Simulation summary

We ran HSE06 on Cr at the Si position (CrSi) in 4H-carborundum (in its lowest form at each charge) (remark: not checked against measurements) and found that its Ω$_{rel}$ at q = 0 is 2.9 Å^3, its dE_f/dε for biaxial strain in the (001) plane, tension positive, q = 0 is -88 meV/% and its strain derivative of the defect formation energy under uniaxial tension along [100], charge state 0 is -35 meV/%.

We ran r²SCAN on Al at the Hf position neighboring N at the O position (AlHf–NO) in monoclinic hafnium(IV) oxide (P2$_1$/c, #14) (in its lowest form at each charge) (remark: the pair may not be bound; not checked against measurements) and found that its V$_{rel}$ (q = -2, E$_F$ = VBM) is 0.8 Å^3, its relaxation volume of the defect with charge -2, electron chemical potential at the CBM is -0.9 Å^3, its gradient of formation energy against tensile biaxial strain, (001) plane, charge -2, p-type limit (E$_F$ at VBM) is 69 meV/% and its strain sensitivity of the charged-state formation energy at the VBM, q = -2, uniaxial tensile stress along [100], signed per unit tensile strain is -87 meV/%.